{"compound": "Zr-O bond breaking by HF2⁻(aq) in ZrO2 modeled as a Zr(OH)3-OZr(OH)3 cluster", "system": "3 further explicit waters, etchant at 1 mol/L, a path on which the metal first binds the new group", "method": "r2SCAN-D4/SMD//B3LYP-D4", "remark": "this method missed its lab check; the metal has fewer neighbors than in many solids, so may react far more easily than its film; the metal may hold too few waters; ωB97M-V's barriers on metals are below measured ones; forms with a further bridge, which can be much lower, were left out", "Gibbs energy barrier at 25 °C (largest rise from the reactants or any minimum reached first) [kJ/mol]": 50.5, "log10 of the Eyring rate per bond in s⁻¹ (25 °C, 1 mol/L of etchant)": 3.9}
{"compound": "Mo(110) (clean surface)", "system": "C atom (in CH3; bonded to 3 H, and to 3 Mo of the surface) of the adsorbed product of the step InMe3 → InMe2* + Me*, coverage 0.89 per nm²", "method": "PBEsol ΔSCF on r2SCAN+rVV10 geometries", "remark": "not checked against measurements; the product may have lower forms", "core-level C 1s binding-energy shift (relative to C bonded to 3 H and In in gaseous InMe3, after adding the adsorbate-free surface's work function) [eV]": -0.43}
{"compound": "a-SiO2 (4.1 OH/nm²)", "system": "reaction C7H18NO2Si* + H* → C3H9N + C4H10O2Si* at a full inhibitor layer of (3-aminopropyl)triethoxysilane (bound by APTES + H* → SiC7H18NO2* + C2H6O; 1.4 per nm²), 1.45 nm² cell", "method": "optB88-vdW//r2SCAN+rVV10", "remark": "r2SCAN+rVV10 missed its lab check on layers' densities and losses; one patch of a glass that a learned potential made; the slab has a lower form", "reaction energy (to the adsorbed products) [eV]": 0.67, "reaction energy (to the separated products) [eV]": 1.38, "desorption energy of the gaseous product [eV]": 0.71}
{"compound": "uncovered monoclinic HfO2 (-111)", "system": "reaction Hf(SCH3)2* + CH3SH(g) → Hf(SCH3)3* + H* (on O) at a top Hf atom (originally bonded to 6 O), 1.31 nm² cell", "method": "HSE06-D3(BJ)//r2SCAN+rVV10", "remark": "not checked against measurements; a state may be metastable", "reaction energy of the ligand's uptake [eV]": 0.00}
{"compound": "amorphous InGaZnO4 cooled from the melt at 270 K/ps", "system": "Zn atom (bonded to 4 O; 1.94 Å from the defect) at an O vacancy (charge +2; the missing O was bonded to 2 In and 2 Zn; nearest metals Zn at 1.6 Å, Zn at 1.9 Å, In at 2.5 Å, In at 2.6 Å and Ga at 3.0 Å)", "method": "DFT (r2SCAN)", "remark": "not checked against measurements; a learned potential made the glass; includes a lasting rearrangement of the glass; without the cell's charged background, about 0.2 eV higher per unit of positive charge; with the core hole its sign may differ", "initial-state Zn 1s binding-energy shift (relative to its element's mean in the defect-free film) [eV]": -0.51, "initial-state Zn 1s binding-energy shift (relative to the same atom without the defect) [eV]": -0.44}
{"compound": "clean Si0.5Ge0.5(100)-p(2×2) surface with buckled dimers", "system": "recoil ejection of Ge from the surface, kick along the outward normal to the Ge atom, which has 2 Ge-Ge and 1 Ge-Si bonds to the surface and is outermost, 1.22 nm² cell at 0 K", "method": "RPBE on r2SCAN geometries", "remark": "not checked against measurements", "frozen-atom removal energy (to take neutral Ge far away with every atom frozen) [eV]": 4.74}
{"compound": "non-crystalline In–Ga–Zn oxide with [In]:[Ga]:[Zn] = 5:1:6", "system": "H atom (neighbours Ga at 1.64 Å (which has 3 O), Zn at 1.68 Å (3 O); nearest O at 2.62 and 2.64 Å) at an O vacancy holding two H (charge +2; as one H on metal and a hydroxyl; the missing O was bonded to 1 In, 1 Ga and 1 Zn; nearest metals Zn at 1.7 Å, Ga at 2.0 Å, In at 2.8 Å, Zn at 3.3 Å and Zn at 3.3 Å)", "method": "LAK on r2SCAN geometries", "remark": "such values missed their lab check, which had only other elements; a learned potential made the glass", "quadrupole coupling C_Q of ²H [MHz]": 0.088, "field-gradient asymmetry η": 0.24}
{"compound": "alpha-gallium nitride", "system": "interstitial Ir atom (Ir(i)), net spin 0 μB at charge +1 and 1 μB at charge 0", "method": "DFT (r2SCAN)", "remark": "a lower electronic state was found; such energies were too low in their lab check", "vertical photoionization energy (electron release from charge 0) [eV]": 1.88, "vertical emission energy if radiative (hole capture at charge 0) [eV]": 0.49}
{"compound": "the gas-phase reaction [CuCl]2 → 2 CuCl", "method": "CCSD(T)//PBE0-D3(BJ)", "remark": "not checked against measurements", "dissociation enthalpy at 298 K [kJ/mol]": 222.9}
{"compound": "slab model of the monoclinic Hf0.5Zr0.5O2 (-101) surface (P21/c, free-standing, 12 cation layers)", "system": "Hf and Zr in alternate planes, bare", "method": "r2SCAN on r2SCAN+rVV10 geometries", "remark": "not checked against measurements", "surface energy (mean of both faces) [J/m2]": 1.5, "energy relative to the bulk monoclinic (P21/c) phase [meV per cation]": 277.7, "magnitude of the difference between its faces' vacuum levels [eV]": 0.01}
{"compound": "non-crystalline In–Ga–Zn oxide with [In]:[Ga]:[Zn] = 4:1:1", "system": "O atom (bonded to 3 In and 1 Zn; to 2 In and 1 Zn without the defect; 3.71 Å from the defect) at an O vacancy holding one H (charge -1; as H on metal; the missing O was bonded to 2 In, 1 Ga and 1 Zn; nearest metals Zn at 1.8 Å, In at 1.8 Å, Zn at 2.5 Å, In at 2.7 Å and In at 3.5 Å)", "method": "LAK on r2SCAN geometries", "remark": "such values missed their lab check; a learned potential made the glass; it may ionize in a larger cell; metals trap two of the electrons, and in HSE06 such forms are almost never as stable as charge +1", "quadrupole coupling C_Q of ¹⁷O [MHz]": -3.04}
{"compound": "bare Ru(0001) slab", "system": "reaction Ru(C6H6)(chd) → C12H13Ru* + H* (by C-H scission; Ru(C6H6)(chd) = (benzene)(1,3-cyclohexadiene)ruthenium) at a full inhibitor layer of acetic acid (bound by AcOH → C2H3O2* + ½ H2; 7.6 per nm²), less one molecule per cell,, 1.57 nm² cell", "method": "r2SCAN+rVV10", "remark": "not checked against measurements", "transition-state energy (relative to the separated reactants) [eV]": 1.77, "activation barrier (from the adsorbed state) [eV]": 2.31, "shift of the transition-state energy by the inhibitor (inhibited less uninhibited surface, each at its best site) [eV]": 4.90, "reaction energy (from the separated reactants to the adsorbed products) [eV]": 1.21}
{"compound": "bare (100)-oriented silicon surface with asymmetric dimers in a primitive (2×2) pattern", "system": "C atom (bonded to H and 2 C, and to Si of the surface; one of 2 alike) of intact adsorbed pyrrole, coverage 0.85 per nm²", "method": "r2SCAN ΔSCF on r2SCAN+rVV10 geometries", "core-level C 1s binding energy (from the vacuum level of the adsorbate-free surface, calibrated to one measured line) [eV]": 289.10}
{"compound": "CH3C(C)OH(a) → CH2C(C)OH(a) + H(a) on the Rh(211) facet", "method": "RPBE//rev-vdW-DF2", "remark": "not checked against measurements", "reaction energy (each species adsorbed separately) [eV]": -0.13}
{"compound": "sapphire (aluminum oxide)", "system": "Ge–vacancy defect pair (Ge(Al)–Vac(O)), in its lowest form at each charge", "method": "DD-r2SCAN", "remark": "not checked against measurements", "relaxation volume (charge -1, Fermi level at the valence band top) [Å³]": 9.2, "relaxation volume (charge -1, Fermi level at the conduction band bottom) [Å³]": 1.2, "slope of the formation energy with tensile biaxial strain in the (001) plane (charge -1, Fermi level at the valence band top) [meV/%]": -394, "slope of the formation energy with tensile strain under uniaxial stress along [100] (charge -1, Fermi level at the valence band top, minimum over orientations) [meV/%]": -147, "slope of the formation energy with tensile strain under uniaxial stress along [100] (charge -1, Fermi level at the valence band top, maximum over orientations) [meV/%]": -122}
{"compound": "InAs (F-43m) with Cd replacing 3.12% of the In atoms (5.6×10²⁰ cm⁻³)", "system": "periodic array of neutral dopants, at the undoped r2SCAN+rVV10 lattice, no spin-orbit coupling", "method": "HSE06 on r2SCAN geometries", "remark": "this method missed its lab check", "rise of the absorption edge (undoped host with as many holes in rigid bands) [eV]": 0.387, "optical effective mass (undoped host with as many holes in rigid bands) [m_e]": 0.450, "unscreened plasma energy (undoped host with as many holes in rigid bands) [eV]": 1.30}
{"compound": "HfO2:Ca (Pca2₁, 3.12% cation-site substitution, 1.56% of O sites vacant for charge balance)", "system": "(111) film at +1% biaxial strain, one quasi-random Hf31CaO63 cell", "method": "r2SCAN+rVV10", "remark": "not checked against measurements", "lattice constant a [Å]": 5.258, "lattice constant b [Å]": 5.044, "lattice constant c [Å]": 5.079}
{"compound": "non-crystalline In–Ga–Zn oxide with [In]:[Ga]:[Zn] = 4:2:3", "system": "O atom (bonded to 2 In and 1 Ga; 1.86 Å from the defect) at interstitial H (charge -1; as a hydroxyl; nearest metals In at 2.4 Å, In at 2.5 Å, Ga at 2.9 Å, Ga at 2.9 Å and In at 3.1 Å)", "method": "LAK on r2SCAN geometries", "remark": "such values missed their lab check; a learned potential made the glass; it may ionize in a larger cell; metals trap two of the electrons, and in HSE06 such forms are almost never as stable as charge +1; includes a lasting rearrangement of the glass", "quadrupole coupling C_Q of ¹⁷O [MHz]": 3.32}
{"compound": "Hf0.5Zr0.5O2 in the monoclinic P21/c structure with 1.56% O-site vacancies, uncompensated", "system": "clamped to the polar phase's (001) plane at 0% biaxial strain, in its own lowest orientation, one quasi-random Hf16Zr16O63 cell", "method": "HSE06 on r2SCAN+rVV10 geometries", "remark": "not checked against measurements", "computed band gap (counting any defect levels) [eV]": 2.4}
{"compound": "bare W(110) slab", "system": "reaction AlMe2(OiPr) → AlC4H10O* + CH3* (AlMe2(OiPr) = isopropoxodimethylaluminium) at a full inhibitor layer of bis(dimethylamino)dimethylsilane (bound by SiMe2(NMe2)2 → SiC4H12N* + C2H6N*; 1.3 per nm²), less one molecule per cell,, 1.48 nm² cell, gas at 10 Pa", "method": "transition-state theory on r2SCAN+rVV10", "remark": "not checked against measurements; with estimated vibrations", "log10 of the prefactor of the reaction from the adsorbed state in s⁻¹ (250 °C)": 13.1, "log10 of the rate constant of the reaction from the adsorbed state in s⁻¹ (250 °C)": 12.0}
{"compound": "ZrO2 in its polar orthorhombic Pca2₁ form with Ce replacing 12.5% of the cations, the dopants placed on neighbouring sites", "system": "stress-free, Zr28Ce4O64 cell, uniform polarization reversal through the tetragonal structure", "method": "r2SCAN+rVV10", "remark": "not checked against measurements", "switching barrier [meV per formula unit]": 21.6, "energy of the reversed state relative to the start, with the dopants left in place [meV per formula unit]": 0.0, "spontaneous polarization (half the charge switched along c) [μC/cm²]": 47.0}
{"compound": "polar o-phase (Pca21) ZrO2 (111) film with 5 layers of metal ions and vacuum on both sides", "system": "polar axis c, with 1 × (O²⁻ added on the positive face and O²⁻ taken off on the negative face) per 46 Å² cell", "method": "r2SCAN+rVV10", "remark": "not checked against measurements", "spacing between cation layers 1 and 2 (counted from the polarization's positive face) [Å]": 2.944, "spacing between cation layers 2 and 3 (counted from the polarization's positive face) [Å]": 2.908, "spacing between cation layers 3 and 4 (counted from the polarization's positive face) [Å]": 2.931, "spacing between cation layers 4 and 5 (counted from the polarization's positive face) [Å]": 2.947}
{"compound": "first transition state in the aqueous cleavage of the Si-Si bond of Si(SiH3)F2-SiH3 (a cluster model of silicon) by HF2⁻ with NH4⁺", "system": "3 further explicit waters, etchant at 1 mol/L, its parts already together, associative path; at this point: Si-F forms", "method": "B3LYP-D4/C-PCM", "Si-Si distance (bond to the leaving group) [Å]": 2.341, "magnitude of the imaginary frequency [cm-1]": 44, "Si-F distance (forming bond) [Å]": 2.217, "angle between the forming bond and the bond to the leaving group [degrees]": 77}
{"compound": "beta-Si3N4", "space_group": "P63/m", "system": "interstitial Mg, charge +2, no free-carrier scattering, 1e20 defects/cm³, 300 K, relaxation-time approximation", "method": "r2SCAN + T-matrix and Boltzmann transport", "remark": "this method missed its lab check on dopants that give free carriers; the defect's scattering is probably a little low; this method makes the pure crystal's conductivity far too high; rough, as an atom is too loosely held to be harmonic", "phonon frequency (below which 50% of the heat is carried) [THz]": 4.5, "phonon mean free path (below which 50% of the heat is carried) [nm]": 270}
{"compound": "Cl⁻ production by DEA to gas-phase MoOClI with MoOI as the neutral fragment", "method": "CCSD(T)//ωB97X-D3(BJ)", "remark": "not checked against measurements; some of this molecule's thresholds have a large triples correction", "thermochemical threshold energy at 0 K [eV]": 0.88}
{"compound": "strontium-doped HfO2, monoclinic P21/c polymorph, 3.12% cation-site substitution, 1.56% of O sites vacant as compensation", "system": "clamped to the polar phase's (001) plane at +1% biaxial strain, in its own lowest orientation, one quasi-random Hf31SrO63 cell", "method": "r2SCAN+rVV10", "mean Bader charge of Sr [e]": 1.59, "mean Bader charge of Hf [e]": 2.72, "mean Bader charge of O [e]": -1.36}